Simulation summary

When the reaction Cu* + 2 Cl* + 2 H2O(g) → Cu vacancy + Cu(OH)2(g) + 2 HCl(g) at a top Cu atom (originally bonded to 4 Cl) on CuCl2(001) surface (A = 1.67 nm² per surface cell) is calculated with HSE06-D3(BJ)//r²SCAN+rVV10 (remark: r2SCAN+rVV10 missed its lab check on which materials etch; a lower magnetic state may exist; a structure isn't fully relaxed; its electronic state is in doubt), the overall reaction energy, normalized per atom removed is 5.41 eV.
We ran TASK on r²SCAN geometries on InP (space group F-43m) doped with 6.1×10²⁰ cm⁻³ Ga occupying 3.12% of the In sublattice (periodically repeated neutral impurity, at the pure host's r2SCAN+rVV10 lattice constants, SOC not included) (remark: the same calculation in HSE06 missed its lab check) and found that its computed Eg(doped) − Eg(undoped), taken between host-like band edges is -0.031 eV.
We ran r²SCAN+rVV10//rev-vdW-DF2 on the reaction CHCC* → CCC* + H* on Al/Cu-terminated η2-CuAl(001) (axes b < c < a) (remark: the same calculation in rev-vdW-DF2 missed its lab check) and found that its forward activation barrier from the adsorbed reactant is 2.34 eV.
We ran HSE06 on r²SCAN geometries on an O atom (bonded to 3 Ga; to 2 Ga without the defect; 3.09 Å from the defect) at an O vacancy with one H 2.0 Å away (charge -1; as H on metal; the missing O was bonded to 3 Ga; the metals nearest to the vacant site are Ga at 1.2 Å, Ga at 1.5 Å, Ga at 2.9 Å, Ga at 3.3 Å and Ga at 3.5 Å) in Ga-Zn-O in the amorphous phase (Ga:Zn at. ratio 5:1) (remark: such values missed their lab check; a learned potential made the glass; metals trap two of the electrons; includes a lasting rearrangement of the glass) and found that its electric quadrupole coupling constant C_Q of the O-17 nucleus is 6.23 MHz.